orthorhombic intermetallic NbWMo₄(100) [Cmm2, no. 35] (film thickness 4.7 Å) was studied in mBEEF (remark: doubtful: it includes the strain energy of another functional's geometry), where its surface energy equals 3.32 J/m2.
Within rSCAN, orthorhombic Na₃BrI₂(100) [Immm, no. 71] (film thickness 11.0 Å) (remark: doubtful: it includes the strain energy of another functional's geometry) is found to have a surface energy of 0.25 J/m2.
Within r2SCAN meta-GGA, the (100) face of orthorhombic LaPt₂Ge (lanthanum platinum germanide) [Pnma, no. 62] (film thickness 7.6 Å) is found to have a surface energy of 1.36 J/m2.
α-yttrium dicarbide(001) (film thickness 6.1 Å) was studied in DFT (PBEsol), where its surface energy equals 1.14 J/m2.